Calculations on CuPd6AuSn4 (space group P-3m1) with DFT-PBEsol yield a density of states within about 0.4 eV of the Fermi energy of 0.356 states/eV per atom.